Simulation summary

a-InGaO (In:Ga = 1:5), O atom (bonded to 3 Ga; 3.40 Å from the defect) at an O vacancy holding one H (charge +1; as H on metal; the missing O was bonded to 1 In and 2 Ga; nearest metals Ga at 1.8 Å, In at 2.3 Å, Ga at 3.0 Å, Ga at 3.6 Å and Ga at 3.7 Å); r²SCAN (remark: not checked against measurements; a learned potential made the glass; includes a lasting rearrangement of the glass; without the cell's charged background, about 0.2 eV higher per unit of positive charge; with the core hole its sign may differ); initial-state oxygen 1s core-electron binding energy minus its mean value in the film without defects -0.16 eV; O 1s BE shift (initial state only, same atom, defective minus pristine) -0.08 eV
amorphous In-Ga-Zn-O (In:Ga:Zn = 2:1:3), O atom (bonded to 4 Zn; 3.47 Å from the defect) at an O vacancy (charge +2; the missing O was bonded to 2 In and 1 Zn; nearest metals Zn at 2.3 Å, In at 2.3 Å, In at 2.8 Å, In at 3.1 Å and In at 3.2 Å); r²SCAN (remark: not checked against measurements; a learned potential made the glass; without the cell's charged background, about 0.2 eV higher per unit of positive charge; with the core hole its sign may differ); initial-state oxygen 1s core-electron binding energy minus its mean value in the film without defects -0.59 eV; O 1s BE shift (initial state only, same atom, defective minus pristine) -0.08 eV
a-InZnO (In:Zn = 5:1), O atom (bonded to 4 In; 3.41 Å from the defect) at interstitial H (charge -1; as a hydroxyl; nearest metals Zn at 2.5 Å, In at 2.6 Å, In at 2.6 Å, In at 2.7 Å and In at 3.1 Å); r²SCAN (remark: not checked against measurements; a learned potential made the glass; it may ionize in a larger cell; metals trap two of the electrons, and in HSE06 such forms are almost never as stable as charge +1; includes a lasting rearrangement of the glass; without the cell's charged background, about 0.2 eV higher per unit of positive charge; with the core hole its sign may differ); initial-state oxygen 1s core-electron binding energy minus its mean value in the film without defects 0.09 eV; O 1s BE shift (initial state only, same atom, defective minus pristine) 0.14 eV
Ga2O3 in the amorphous state, O atom (bonded to 3 Ga; 3.46 Å from the defect) (the lower in shift of 2 such) at interstitial H (charge +1; as a hydroxyl; nearest metals Ga at 2.3 Å, Ga at 2.3 Å, Ga at 2.5 Å, Ga at 2.5 Å and Ga at 3.1 Å); r²SCAN (remark: not checked against measurements; a learned potential made the glass; without the cell's charged background, about 0.2 eV higher per unit of positive charge; with the core hole its sign may differ); initial-state oxygen 1s core-electron binding energy minus its mean value in the film without defects -0.30 eV; O 1s BE shift (initial state only, same atom, defective minus pristine) 0.18 eV